Computed values

BLYP run on Cd₄HgS₂Se₃ (space group R3m), (112̄0) surface plane, t_film = 6.4 Å finished: E_vac − E_VBM = 5.40 eV
PBEsol run on ScSb (scandium antimonide) (space group P6₃/mmc), (112̄0) surface plane, t_film = 4.1 Å finished: E_vac − E_VBM = 5.45 eV
HSE06 run on Ta₂S₃ (tantalum sulfide) (space group P2₁/m), (110) surface plane, t_film = 11.4 Å (remark: doubtful: this k-mesh is coarse for a metal) finished: E_vac − E_VBM = 3.38 eV
r2SCAN run on hexagonal cesium vanadium trichloride (space group P6₃/mmc), (112̄0) surface plane, t_film = 7.2 Å (remark: not the ground state) finished: E_vac − E_VBM = 3.55 eV